At the SevenNet-l3i5+D3(BJ) (machine-learned potential) level, GaHLiSb (P3m1) (remark: without LO-TO splitting) shows a top optical phonon of 1493 cm⁻¹.